Computed values

Compound; Case; Functional; Remark; Result
AlH(CH3)2* → Al(CH3)2* + H* on Br-precovered, Al-terminated Al3Ti(110) (8.6 Br/nm²); 1.4 nm² cell; RPBE//rev-vdW-DF2; "the layer has a lower arrangement that the search missed; the surface itself rearranges; counts from the reactant's rearranged layer; may include a further rebuilding of the surface; a lower path, on which other bonds change too, may exist; it binds differently on the clean surface"; ETS(covered) − ETS(clean), both relative to the gas phase 0.81 eV
aqueous equilibrium [Sr(C2H5O7P2)(H2O)7]⁻ ⇌ [Sr(C2H4O7P2)(H2O)5]²⁻ + 2 H2O + H⁺; ligand, in any protonation state: 1-hydroxyethane-1,1-diphosphonate; ωB97M-V/SMD//B3LYP-D4 with 12 explicit outer waters; "this method missed its lab check; the method's mean absolute error on like measurements is 1.6 log units"; "acid dissociation exponent at 25 °C 3.6; ΔG° of reaction at 25 °C 20.4 kJ mol⁻¹"
monoclinic ZrO2; chlorine–carbon complex (ClO–CO), charge 0, spin 1/2, on the O site with 4 Zr at a mean 2.21 Å and the O site with 3 Zr at a mean 2.09 Å, about C1 symmetry, nucleus: Zr with 6 O at 2.09 to 2.23 Å, 1 C at 2.27 Å and 1 Cl at 3.24 Å, 2.27 Å from the atom with the most spin; r2SCAN on HSE06 geometries; this charge is never the stable one; "quadrupole interaction constant eQV_zz/h for zirconium-91 25.7 MHz; N↑ − N↓ in the atom's Voronoi cell 0.003 electrons"
the gas-phase abstraction PtCl2(CO)2 + GeH3 → PtCl(CO)2 + GeH3Cl; -; r2SCAN-D4//ωB97X-D3(BJ); "the same calculation in ωB97M-V missed its lab check on activation energies; strong spin-orbit coupling is left out"; enthalpy barrier at 298 K with respect to the free reactants on the doublet potential energy surface -32.2 kJ mol⁻¹